DFT results

Calculations on a surface Al atom (bonded to 3 N, and to O of the adsorbate; 1.8 Å below the adsorbate-free surface's top heavy atom; one of 2 alike) beside intact adsorbed MoO2Cl2 on AlN(0001), with three F for every four top Al atoms (coverage 1.00 per nm²) with r²SCAN ΔSCF on r²SCAN+rVV10 geometries (remark: its lab check passed, but had no case like this; the slab has an unscreened polarization field; a bond of the surface opens) yield a ΔBE_final(Al 2p3/2) vs. substrate peak of 0.12 eV.